First-principles data

| Compound | System | Theory | Work function [eV] |
|---|---|---|---|
| LaAc3 | (111) film, approx. thickness 9 Å, Ag instead of the outermost Ac | DFT (PBEsol) | 3.15 |